Calculated properties

Ta2AlC [#194], Fe in an interstitial position (Fe_i) by RPBE on r2SCAN geometries (remark: not checked against measurements) → solution energy (against bulk Fe) 1.57 eV
NiAl [Pm-3m], Ru-O pair (Ru on Ni's site and O off-centre on a vacant Ni site), CsCl type structure, 108-site supercell, 3.37 Å apart, on lattice sites 4.05 Å apart, sharing 3 host neighbours, O beside 4 Al and 1 Ni by r2SCAN → shortest O-Al distance 1.95 Å, displacement of O off the lattice site 1.15 Å
Q³ α-cristobalite SiO2(101) surface (4.9 SiOH nm⁻²), band of the Si-O stretch of OH bonded to Si (mixed with the motion of the slab's own bonds; the higher in wavenumber of 2 such; 2 modes per cell) at the reacting site after the step Ru(chd)(CO)3 → Ru(chd)(CO)2* + CO (chd = 1,3-cyclohexadiene), cell covering 1.6 square nanometres by rev-vdW-DF2 (remark: such values missed their lab check in r2SCAN+rVV10; the product may have lower forms) → harmonic wavenumber (intensity-weighted mean) 941 cm-1
O2/Re(0001), clean surface, coverage 0.95 per nm², reacted: split into 2 × O (on Re), 1 O-O bond opened by r2SCAN+rVV10 (remark: this method missed its lab check; other products may be lower) → reactive adsorption energy from the gas (negative if exothermic) -7.67 eV
2H-molybdenum(IV) sulfide [#194], H in an interstitial position (H_i), total magnetic moment 0 μB for q = +1 and 1 μB for q = 0 by DD-r2SCAN (remark: from an extrapolated curve; such values missed their lab check) → relaxation energy (charge 0, from the geometry of charge +1) 0.47 eV
amorphous Al2O3 capped with amorphous HfO2, O vacancy (charge 0; 4.2 Å into the amorphous Al2O3 from the interface; nearest its centre are Al at 1.5 Å, Al at 1.7 Å and Al at 1.9 Å) in a stack by PBEsol on HSE06 geometries (remark: atoms' shifts narrowly missed their lab check; one small model of the interface) → initial-state O 1s binding-energy shift caused by the defect (one atom 2.7 Å from the defect's centre) -0.12 eV, initial-state O 1s binding-energy shift caused by the defect (one atom 2.8 Å from the defect's centre, the lower in value of 2 sorts there) -0.20 eV, initial-state O 1s binding-energy shift caused by the defect (one atom 2.8 Å from the defect's centre, the higher in value of 2 sorts there) 0.19 eV, initial-state O 1s binding-energy shift caused by the defect (one atom 2.9 Å from the defect's centre) -0.14 eV, initial-state O 1s binding-energy shift caused by the defect (one atom 3.1 Å from the defect's centre, the lower in value of 2 sorts there) -0.14 eV, initial-state O 1s binding-energy shift caused by the defect (one atom 3.1 Å from the defect's centre, the higher in value of 2 sorts there) 0.04 eV
one additional F atom incorporated in an amorphous W36Si14N50 matrix, average over structural realizations, fractional occupancy 0.5 at the lowest-energy site, at equilibrium in an ideal F2 atmosphere by r2SCAN (remark: not checked against measurements; the glass itself settled at a site, which makes this unsure; a most stable site has a host atom moved to another place, and a lower one may have been missed; a cell of the glass isn't fully settled; a learned potential made the glass) → log10 of the gas pressure in bar (25 °C) -136.9, log10 of the gas pressure in bar (100 °C) -107.6, log10 of the gas pressure in bar (400 °C) -55.8
alpha-aluminium oxide, Ir substituting for Al (Ir_Al), charge +2, spin 1, about C1 symmetry, nucleus: Al with 6 O at 1.81 to 2.04 Å, 2.89 Å from the atom with the most spin by HSE06 → quadrupole coupling eQVzz/h of ²⁷Al -3.57 MHz, field-gradient asymmetry η 0.37, net spin on the atom (in its Voronoi cell) 0.004 electrons, net s spin on the atom (in its PAW sphere) 0.002 electrons, net p spin on the atom (in its PAW sphere) 0.002 electrons
amorphous mixed oxide of indium, gallium and zinc in the atomic proportions 2:3:1, O atom (neighbours Ga at 1.82 Å (which has 4 O), Ga at 1.83 Å (3 O), In at 2.22 Å (6 O); 4.03 Å from the defect) at an O vacancy holding one H (charge 0; as H on metal; the missing O was bonded to 3 In; nearest metals In at 2.0 Å, In at 2.1 Å, Ga at 2.4 Å, In at 2.6 Å and Ga at 3.1 Å) by r2SCAN (remark: not checked against measurements; a learned potential made the glass; it may ionize in a larger cell; this form is never the stable one in HSE06) → isotropic ¹⁷O hyperfine coupling -48.1 MHz, principal ¹⁷O hyperfine value (smallest in size) -35.5 MHz, principal ¹⁷O hyperfine value (middle in size) -35.9 MHz, principal ¹⁷O hyperfine value (largest in size) -72.9 MHz
elementary step HCHO* → CH2* + O* over Mo(110) in the presence of 1.7 adsorbed PhEt molecules per nm², 1.75 nm² cell, PhEt: ethylbenzene by r2SCAN+rVV10//rev-vdW-DF2 (remark: not checked against measurements; the search may have missed a lower arrangement of the layer) → reaction energy (each species adsorbed separately) -1.76 eV
bixbyite indium sesquioxide [#206], N-Ti pair (N_O–Ti_In), charge +3, C1 symmetry, local vibrational mode: the highest of 2 found about its light atoms, mainly a stretch of O-N by HSE06 at r2SCAN's lattice (remark: its lab check passed, but had no case like this) → harmonic wavenumber 1166 cm-1
amorphous mixed oxide of indium, gallium and zinc in the atomic proportions 3:1:1, metal with a share of the trapped electrons at an O vacancy holding one H (charge -1; with two electrons trapped on metals) by LAK on r2SCAN geometries (remark: such values missed their lab check, which had only other elements; a learned potential made the glass; most sites may ionize in a larger cell; some sites include a lasting rearrangement of the glass; most sites are probably less stable than at charge +1) → size of the quadrupole coupling C_Q of ¹¹⁵In (mean over the 3 sites where it's bonded to 5 O) 143 MHz
amorphous SiOCN with 11% H (modelled as Si40O40N18C10H14), reaction Si-C + HCl → Si-Cl + H-C of one molecule with one Si-C bond, at one 1.98 Å bond picked for a low transition state, with the attacked Si bonded to 3 O and 1 C, and the leaving C to 2 H and 2 Si at angles of 101°, 102° and 140° to the bond, with the molecule beside it, before it reacts by r2SCAN+rVV10 (remark: the glass is a bond-switching model) → Bader charge of the attacked Si 3.09 e, Bader charge of the leaving C -1.33 e, Bader charge of the molecule's Cl -0.36 e, Bader charge of the transferred H 0.35 e
Nb4N3 [#139], Au diffusion by exchange with a vacancy, Nb-site substitutional–vacancy pair, vacancy also on the Nb site by PBEsol on r2SCAN geometries (remark: the same calculation in r2SCAN missed its lab check) → activation energy of diffusion at a fixed vacancy concentration 3.08 eV
aqueous cleavage of the Si-O bond of Si(OH)3-OSO2OH (a cluster model of SiO2 in sulfuric acid) by HO2⁻ (keeping its O-O bond), with 3 extra explicit water molecules and 1 M etchant, via an associative route other than the lowest route identified by ωB97M-V/C-PCM//B3LYP-D4 (remark: this method missed its lab check) → Gibbs energy barrier at 25 °C (largest rise from the reactants or any minimum reached first) 58.1 kJ/mol
Si(100)-(2×1), with one Cl on each dimer atom, surface Si atom (bonded to 3 Si, and to Si of the adsorbate; 1.9 Å below the adsorbate-free surface's top heavy atom) beside reacted SiH2 (turned into ClH2Si (with Cl from the slab, on Si)), coverage 0.85 per nm² by PBEsol ΔSCF on r2SCAN+rVV10 geometries (remark: its lab check passed, but had no case like this; other products may be lower) → core-level Si 2p3/2 binding energy (from the vacuum level of the adsorbate-free surface, calibrated to one measured line) 105.03 eV, core-level Si 2p3/2 binding-energy shift (relative to the substrate's own line) 0.02 eV
polar Pca2₁ ZrO2 containing Ho on 6.25% of cation sites together with compensating O-site vacancies on 1.56% of O sites, zero stress, single Zr30Ho2O63 SQS, lowest-energy unconstrained switching path found, 32 f.u. reversed by r2SCAN+rVV10 (remark: not checked against measurements) → switching barrier 27.6 meV per formula unit
hafnon (hafnium orthosilicate), B-P pair (B_Si–P_Si), lowest-energy configuration for each charge state by HSE06 (remark: the supercell may bias an open shell's anisotropy; not checked against measurements) → slope of the formation energy with tensile biaxial strain in the (001) plane (charge +1, Fermi level at the valence band top) 39 meV/%, slope of the formation energy with tensile strain under uniaxial stress along [100] (charge +1, Fermi level at the valence band top, minimum over orientations) -13 meV/%, slope of the formation energy with tensile strain under uniaxial stress along [100] (charge +1, Fermi level at the valence band top, maximum over orientations) 50 meV/%
gaseous GaS, name: gallium monosulfide by binary-encounter-Bethe (BEB) theory on G0W0 levels//ωB97X-D3(BJ) (remark: not checked against measurements) → total electron-impact ionization cross section at 70 eV 7.72 Å², total electron-impact ionization cross section at 100 eV 7.20 Å², total electron-impact ionization cross section at 200 eV 5.54 Å², total electron-impact ionization cross section at 500 eV 3.33 Å², total electron-impact ionization cross section at 1000 eV 2.08 Å²
molybdenum phosphide [#187], Mg diffusion by exchange with a vacancy, Mo-site substitutional–vacancy pair, vacancy also on the Mo site by RPBE on r2SCAN geometries (remark: not checked against measurements; a structure wasn't relaxed in its final electronic state) → solute-vacancy binding energy (positive if they attract) 0.20 eV
bare Ta(110), C atom (in C14H17Ru; bonded to 3 C and Ru; one of 2 alike) of reacted Ru(EtCp)2 (split into C14H17Ru (on Ta) and H (on Ta)), coverage 0.81 per nm² by r2SCAN on r2SCAN+rVV10 geometries (remark: other products may be lower) → Bader charge of C (ground state) -0.06 e, Bader charge of C (with the core hole, counting its charge) -1.19 e, adsorbate's gain of Bader electrons with the core hole (which overstates the charge transfer) 0.75, range of the initial-state C 1s shifts over the like atoms (highest less lowest) 0.16 eV
RuCl2(CO)3* on B-precovered Ru(0001), 23.9 B nm⁻², 1.59 nm² of surface per periodic cell by rev-vdW-DF2 (remark: an adsorbed state may be short-lived; the search may have missed a lower arrangement of the layer) → net Bader charge on the adsorbate -0.56 e, work function change on adsorption -0.42 eV, highest harmonic wavenumber of the adsorbate 2071 cm-1
As dangling bond (backed by one Al, one Ga and one In) near the interface of Al2O3 on As-terminated In0.5Ga0.5As(001), 1.1 Å into the In0.5Ga0.5As from interface 1, the upper As-terminated (001) face of In0.5Ga0.5As against Al2O3, total charge 0, reaction: As-H + H′2 → As-H′ + HH′ by r2SCAN + transition-state theory with a kT/h prefactor (remark: one path at one site in one model; an end point may not be fully relaxed; more than one step, with one saddle converged; the path dips below its end; not checked against measurements) → log10 of the zero-point-corrected reverse rate per second (at 125 °C) 5.4, log10 of the zero-point-corrected reverse rate per second (at 400 °C) 8.7
excess Pt atom dissolved in fluorosilicate glass (SiOF) at 7% F, charge state 0, ground-state site in each structural model, averaged over models by DD-PBE0 on r2SCAN geometries (remark: not checked against measurements; the glass is a bond-switching model) → solution energy (against a free Pt atom) -0.88 eV
clean (-111)-oriented monoclinic HfO2 surface, C atom (in C4H10Ga; bonded to 3 H and C; 2.3 Å above the adsorbate-free surface's top heavy atom) of the adsorbed product of the step GaEt3 → GaEt2* + Et*, 0.76 nm⁻² coverage by HSE06 ΔSCF on r2SCAN+rVV10 geometries (remark: its lab check passed, but had no case like this; the product may have lower forms) → core-level C 1s binding energy (from the vacuum level of the adsorbate-free surface, calibrated to one measured line) 290.02 eV
bare (100) face of TiN, surface Ti atom (bonded to 5 N, and to Se of the adsorbate; 0.1 Å below the adsorbate-free surface's top heavy atom) beside intact adsorbed H2Se, 0.86 nm⁻² coverage by r2SCAN ΔSCF on r2SCAN+rVV10 geometries (remark: its lab check passed, but had no case like this) → core-level Ti 2p3/2 binding-energy shift (relative to the substrate's own line) 0.06 eV, initial-state part of the Ti 2p3/2 shift (relative to the substrate's own line) 0.13 eV, final-state (screening) part of the Ti 2p3/2 shift (relative to the substrate's own line) -0.07 eV
silicon diffusion in bulk face-centered cubic rhodium by RPBE (remark: the same calculation in r2SCAN missed its lab check) → activation energy including any defect formation 2.62 eV
additional silver atom in the amorphous In2O3 matrix, averaged over the lowest-energy site in each cell by PBEsol on r2SCAN geometries (remark: not checked against measurements; a learned potential made the glass) → transition level above valence band (+2/+1) 0.34 eV
CH3NC(CH2)NCH3* dissociating to CH3NC(CH2)NCH2* + H* on Al/Cu-terminated θ-CuAl2(101) by rev-vdW-DF2 (remark: not checked against measurements) → reaction energy (each species adsorbed separately) 0.12 eV
cleavage of the Si–Ge bond by aqueous F⁻ in the Si(GeH3)(SiH3)(OH)-GeH3 cluster model of SiGe, plus 3 explicit H2O, etchant conc. 1 M, proceeding associatively by ωB97M-V/SMD//B3LYP-D4 (remark: this method missed its lab check; the vibrations don't confirm a saddle) → Gibbs energy of the first transition state relative to the separated reactants (Si-F forms, 25 °C) 36.0 kJ/mol
reactant complex of the gas-phase abstraction Rh(Me-amd)(CO)2 + CH3 → Rh(CH3NC(CH3)NCH2)(CO)2 + CH4, doublet; Me-amd: N,N'-dimethylacetamidinate by ωB97M-V//ωB97X-D3(BJ) (remark: not checked against measurements) → enthalpy at 298 K relative to the separated reactants 7.5 kJ/mol
MgCp2 + clean Ir(111) adsorption system, coverage 0.98 per nm², reacted: split into MgC5H5 (on Ir) and C5H5 (on Ir), 5 Mg-C bonds opened by r2SCAN+rVV10 (remark: this method missed its lab check; other products may be lower) → reactive adsorption energy from the gas (negative if exothermic) -3.81 eV